With HISS, we obtain for an O vacancy near the interface of amorphous Al2O3 on ZnO(11-20) (5.3 Å into the amorphous Al2O3 from interface 2, at a site bonded to 3 Al) (remark: one site in one model; shallow levels aren't counted; a nearby site is lower; a lower state of another sort isn't counted; a lower structure may be missing) a stable charge state q for E_F anywhere in the ZnO band gap of 2 e.